Formula, Method, Remark, Result, observed
"GaP0.6875As0.3125/GaP heterojunction, strained to GaP (001)", HSE06 with spin–orbit coupling, -, ΔEc (second layer relative to the first layer) 0.00824 eV; ΔEv (first layer relative to the second layer) 0.271 eV; computed bandgap of the first layer 1.94 eV; computed bandgap of the second layer 2.22 eV, -
"Ga0.5In0.5Sb/In0.125Al0.625Ga0.25Sb heterojunction, strained to In0.25Al0.75Sb (001)", HSE06 with spin–orbit coupling, -, ΔEc (second layer relative to the first layer) 0.636 eV; ΔEv (first layer relative to the second layer) 0.293 eV; computed bandgap of the first layer 0.271 eV; computed bandgap of the second layer 1.20 eV, -
"In0.125Al0.0625Ga0.8125As/Al0.0625Ga0.9375As0.75Sb0.25 heterojunction, strained to GaAs (001)", HSE06 with spin–orbit coupling, -, ΔEc (second layer relative to the first layer) 0.162 eV; ΔEv (first layer relative to the second layer) -0.324 eV; computed bandgap of the first layer 1.19 eV; computed bandgap of the second layer 1.03 eV, -
"Hg0.25Mg0.75S0.875Te0.125/GaAs0.1875P0.375Sb0.4375 heterojunction, strained to Ge0.9375Sn0.0625 (110)", HSE06 with spin–orbit coupling, this method failed a lab check: barrier for electrons, ΔEc (second layer relative to the first layer) 0.384 eV, -
"AlN/Ga0.875Al0.125N heterojunction, strained to GaN (0001)", HSE06 with spin–orbit coupling, -, ΔEc (second layer relative to the first layer) -1.22 eV; computed bandgap of the first layer 5.08 eV; computed bandgap of the second layer 3.47 eV, -
"In0.9375Ga0.0625As0.9375Sb0.0625/In0.625Al0.1875Ga0.1875As0.75Sb0.25 heterojunction, strained to InAs (001)", HSE06 with spin–orbit coupling, -, ΔEc (second layer relative to the first layer) 0.360 eV; ΔEv (first layer relative to the second layer) -0.0799 eV; computed bandgap of the first layer 0.202 eV; computed bandgap of the second layer 0.481 eV, -
"β-Ga1.75In0.25O3/β-Al0.25In0.25Ga1.5O3 heterojunction, strained to β-Ga2O3 (001)", a dielectric-dependent hybrid with spin–orbit coupling, -, ΔEc (second layer relative to the first layer) 0.164 eV; computed bandgap of the first layer 4.86 eV; computed bandgap of the second layer 5.04 eV, -
"GaSb0.875As0.125/In0.1875Al0.25Ga0.5625As0.25Sb0.75 heterojunction, strained to AlAs0.25Sb0.75 (001)", HSE06 with spin–orbit coupling, -, ΔEc (second layer relative to the first layer) 0.0577 eV; ΔEv (first layer relative to the second layer) 0.134 eV; computed bandgap of the first layer 0.581 eV; computed bandgap of the second layer 0.772 eV, -
"AlSb0.1875As0.8125/GaAs heterojunction, strained to AlSb0.1875As0.8125 (001)", HSE06 with spin–orbit coupling, -, ΔEc (second layer relative to the first layer) -0.255 eV; ΔEv (first layer relative to the second layer) -0.364 eV; computed bandgap of the first layer 1.65 eV; computed bandgap of the second layer 1.03 eV, -
β-Al0.5In0.25Ga1.25O3/β-Ga2O3 on β-Ga2O3(010), a dielectric-dependent hybrid with spin–orbit coupling, -, ΔEc (second layer relative to the first layer) -0.230 eV; computed bandgap of the first layer 5.17 eV; computed bandgap of the second layer 5.04 eV, -
In0.8125Al0.1875As/InAs on InAs(001), HSE06 with spin–orbit coupling, -, ΔEc (second layer relative to the first layer) -0.240 eV; ΔEv (first layer relative to the second layer) -0.0493 eV; computed bandgap of the first layer 0.589 eV; computed bandgap of the second layer 0.300 eV, -
β-Al0.25In0.5Ga1.25O3/β-Al0.5In0.25Ga1.25O3 on β-Al0.5In0.25Ga1.25O3(010), a dielectric-dependent hybrid with spin–orbit coupling, -, ΔEc (second layer relative to the first layer) 0.507 eV; computed bandgap of the first layer 4.58 eV; computed bandgap of the second layer 5.13 eV, -
"In0.4375Ga0.5625As0.125P0.875/Al0.8125Ga0.1875As0.875P0.125 heterojunction, strained to GaAs (001)", HSE06 with spin–orbit coupling, -, ΔEc (second layer relative to the first layer) 0.0501 eV; ΔEv (first layer relative to the second layer) 0.106 eV; computed bandgap of the first layer 1.81 eV; computed bandgap of the second layer 1.97 eV, -
"In0.1875Al0.5Ga0.3125N/GaN heterojunction, strained to ZnO (0001)", HSE06 with spin–orbit coupling, -, ΔEc (second layer relative to the first layer) -0.0853 eV; computed bandgap of the first layer 3.33 eV; computed bandgap of the second layer 3.04 eV, -
Si0.5Ge0.5/Ge0.96875Sn0.03125 on Si0.5Ge0.5(001), HSE06 with spin–orbit coupling, -, ΔEc (second layer relative to the first layer) 0.183 eV; ΔEv (first layer relative to the second layer) -0.596 eV; computed bandgap of the first layer 0.968 eV; computed bandgap of the second layer 0.555 eV, -
β-Al1.5Ga0.5O3/β-AlGaO3 on β-AlGaO3(010), a dielectric-dependent hybrid with spin–orbit coupling, -, ΔEc (second layer relative to the first layer) -0.406 eV; computed bandgap of the first layer 6.93 eV; computed bandgap of the second layer 6.41 eV, -
"Ga0.75In0.25As/AlSb0.4375As0.5625 heterojunction, strained to InP (001)", HSE06 with spin–orbit coupling, -, ΔEc (second layer relative to the first layer) 0.762 eV; ΔEv (first layer relative to the second layer) 0.182 eV; computed bandgap of the first layer 0.609 eV; computed bandgap of the second layer 1.55 eV, -
"Pb0.5Sr0.5ZrO3/PbZrO3 heterojunction, strained to Pb0.5Sr0.5ZrO3 (001)", a dielectric-dependent hybrid with spin–orbit coupling, this method failed a lab check: barrier for electrons, ΔEc (second layer relative to the first layer) -0.817 eV, -
GaSb/In0.5Ga0.5As0.9375Sb0.0625 on GaSb(001), HSE06 with spin–orbit coupling, -, ΔEc (second layer relative to the first layer) -0.783 eV; ΔEv (first layer relative to the second layer) 0.335 eV; computed bandgap of the first layer 0.589 eV; computed bandgap of the second layer 0.141 eV, -
"Zn0.125Cd0.75Mg0.125Se/Zn0.3125Cd0.6875Se0.6875Te0.3125 heterojunction, strained to GaSb (001)", HSE06 with spin–orbit coupling, -, ΔEc (second layer relative to the first layer) 0.109 eV; ΔEv (first layer relative to the second layer) -0.453 eV; computed bandgap of the first layer 1.63 eV; computed bandgap of the second layer 1.28 eV, -
"Ga0.4375Al0.5625Sb/InP heterojunction, strained to InAs0.625P0.375 (001)", HSE06 with spin–orbit coupling, -, ΔEc (second layer relative to the first layer) -0.788 eV; ΔEv (first layer relative to the second layer) 0.801 eV; computed bandgap of the first layer 1.14 eV; computed bandgap of the second layer 1.15 eV, -
"LaSc0.25Ga0.75O3/K0.5Ag0.5Nb0.75Sb0.25O3 heterojunction, strained to K0.5Ag0.5Nb0.75Sb0.25O3 (001)", a dielectric-dependent hybrid with spin–orbit coupling, this method failed a lab check: barrier for electrons, ΔEc (second layer relative to the first layer) -3.30 eV, -
"Ge0.65625Si0.34375/Ge heterojunction, strained to Ge0.65625Si0.34375 (001)", HSE06 with spin–orbit coupling, -, ΔEc (second layer relative to the first layer) 0.112 eV; ΔEv (first layer relative to the second layer) -0.352 eV; computed bandgap of the first layer 0.937 eV; computed bandgap of the second layer 0.697 eV, -
"Ga0.875In0.125As/GaP0.25As0.75 heterojunction, strained to GaAs (001)", HSE06 with spin–orbit coupling, -, ΔEc (second layer relative to the first layer) 0.286 eV; ΔEv (first layer relative to the second layer) 0.131 eV; computed bandgap of the first layer 1.09 eV; computed bandgap of the second layer 1.51 eV, -
"Ge0.53125Si0.46875/Ge heterojunction, strained to Si0.6875Ge0.3125 (001)", HSE06 with spin–orbit coupling, -, ΔEc (second layer relative to the first layer) 0.199 eV; ΔEv (first layer relative to the second layer) -0.493 eV; computed bandgap of the first layer 0.911 eV; computed bandgap of the second layer 0.616 eV, -
Si0.09375Ge0.90625/Si on Si(001), HSE06 with spin–orbit coupling, -, ΔEc (second layer relative to the first layer) -0.343 eV; ΔEv (first layer relative to the second layer) 0.953 eV; computed bandgap of the first layer 0.513 eV; computed bandgap of the second layer 1.12 eV, -
"Ga0.4375Al0.5625N/Al0.8125In0.1875N heterojunction, strained to GaN (10−10)", HSE06 with spin–orbit coupling, -, ΔEc (second layer relative to the first layer) -0.347 eV; computed bandgap of the first layer 4.12 eV, -
"Ga0.5In0.5P/Al0.375In0.625P heterojunction, strained to GaAs (001)", HSE06 with spin–orbit coupling, -, ΔEc (second layer relative to the first layer) 0.114 eV; ΔEv (first layer relative to the second layer) 0.131 eV; computed bandgap of the first layer 1.94 eV; computed bandgap of the second layer 2.19 eV, -
"Al0.125In0.875P/MgTe0.1875S0.8125 heterojunction, strained to InP (110)", HSE06 with spin–orbit coupling, this method failed a lab check: barrier for electrons, ΔEc (second layer relative to the first layer) 0.685 eV, -
"Ga0.5625In0.4375As/Al0.3125In0.6875P heterojunction, strained to In0.5625Ga0.4375P (001)", HSE06 with spin–orbit coupling, -, ΔEc (second layer relative to the first layer) 0.656 eV; ΔEv (first layer relative to the second layer) 0.695 eV; computed bandgap of the first layer 0.773 eV; computed bandgap of the second layer 2.12 eV, -
"Zn0.625Cd0.375S0.4375Te0.5625/Hg0.1875Cd0.75Mg0.0625S0.75Se0.25 heterojunction, strained to InP (001)", HSE06 with spin–orbit coupling, -, ΔEc (second layer relative to the first layer) -0.794 eV; ΔEv (first layer relative to the second layer) 0.734 eV; computed bandgap of the first layer 1.66 eV; computed bandgap of the second layer 1.60 eV, -
"ZnSe0.75S0.25/ZnSe heterojunction, strained to ZnSe (001)", HSE06 with spin–orbit coupling, -, ΔEc (second layer relative to the first layer) -0.0261 eV; ΔEv (first layer relative to the second layer) -0.0820 eV; computed bandgap of the first layer 2.43 eV; computed bandgap of the second layer 2.32 eV, "the interface of ZnS0.25Se0.75 with ZnSe: conduction band offset 10 meV (in size), valence band offset 170 meV (in size)"